cesium osmium tungsten oxide Cs2OsWO8 [I-42m], gap: HSE06, wavelength: 589, thickness: 500
functional: DFT (r2SCAN)
calculated Kane parameter E_p for the transition across the lowest direct bandgap: 0.02 eV

LuTeCl [Pmmn]
functional: r2SCAN+D4
calculated Kane parameter E_p for the transition across the lowest direct bandgap: 0.00 eV

Sn3S2Cl2 [R-3m]
functional: r2SCAN+rVV10
calculated Kane parameter E_p for the transition across the lowest direct bandgap: 0.34 eV
calculated offset of the absorption edge above E_g: 0.49 eV

Sn2P2Se6 [P21/c]
functional: r2SCAN+rVV10
calculated Kane parameter E_p for the transition across the lowest direct bandgap: 0.29 eV

potassium barium tin antimonide KBa3SnSb [Pmc21], gap: G0W0, wavelength: 1064, thickness: 500
functional: r2SCAN+rVV10
calculated Kane parameter E_p for the transition across the lowest direct bandgap: 0.09 eV

GaSn2Br5 [P21/c]
functional: r2SCAN+rVV10
calculated Kane parameter E_p for the transition across the lowest direct bandgap: 0.08 eV

SnBrF [P4/nmm]
functional: DFT (r2SCAN)
calculated Kane parameter E_p for the transition across the lowest direct bandgap: 0.00 eV

calcium aluminum oxide Ca2Al3O6 [I-43m]
functional: DFT (r2SCAN)
calculated Kane parameter E_p for the transition across the lowest direct bandgap: 1.87 eV

lithium titanium phosphide Li5TiP3 [C2/m]
functional: r2SCAN+rVV10
calculated Kane parameter E_p for the transition across the lowest direct bandgap: 0.00 eV

Sn2TeSe3 [C2/m]
functional: r2SCAN+rVV10
calculated Kane parameter E_p for the transition across the lowest direct bandgap: 0.13 eV
calculated offset of the absorption edge above E_g: 0.42 eV

SbPSe3 [Cc]
functional: r2SCAN+rVV10
calculated Kane parameter E_p for the transition across the lowest direct bandgap: 0.66 eV

W5Cu6S10I6 [P1], gap: HSE06, wavelength: 589, thickness: 500
functional: r2SCAN+rVV10
calculated Kane parameter E_p for the transition across the lowest direct bandgap: 0.00 eV

Mg3W4Se8Br6 [P312]
functional: r2SCAN+rVV10
calculated Kane parameter E_p for the transition across the lowest direct bandgap: 3.18 eV

ReNaO2F4 [P-421m]
functional: r2SCAN+rVV10
calculated Kane parameter E_p for the transition across the lowest direct bandgap: 0.03 eV

InGaSeS [P-6m2]
functional: r2SCAN+rVV10
calculated Kane parameter E_p for the transition across the lowest direct bandgap: 2.74 eV

InGeTe3 [P-31m]
functional: r2SCAN+rVV10
calculated Kane parameter E_p for the transition across the lowest direct bandgap: 0.05 eV